Within r²SCAN, TaWSi4 (#123) is found to have a formation enthalpy of -0.3 eV atom⁻¹.
Within PBEsol, Pd2BC2 (#139) is found to have a formation enthalpy of 0.8 eV atom⁻¹.